With rev-vdW-DF2, we obtain for PdPtZn10 (C2/m) (remark: doubtful: it includes the strain energy of another functional's geometry) an E_f of -0.2 eV atom⁻¹. With HSE, we obtain for RhCo5 (P4/mmm) a calculated band gap of 0.0 eV.